Ge2OSc4 (I4/mmm, #139) was studied in r2SCAN meta-GGA, where its (s11 + s12) at T = 0 K equals 4.51 1/TPa, its elastic compliance S13 at 0 K equals -1.59 1/TPa and its elastic compliance S33 at 0 K equals 7.36 1/TPa.